PBEsol ΔSCF on r2SCAN+rVV10 geometries gives a surface Hf atom (bonded to 4 O, and to 2 O of the adsorbate; 0.9 Å below the adsorbate-free surface's top heavy atom) beside intact adsorbed RuO4 on clean m-HfO$_2$(001) (adsorbed at a surface density of 0.95 × 10¹⁴ per cm²) (remark: its lab check passed, but had no case like this; the surface is metastable, as it has a lower form; a bond of the surface opens; less sure for a transition metal in a compound) a core-level Hf 4f7/2 binding-energy shift (relative to the substrate's own line) of -0.05 eV.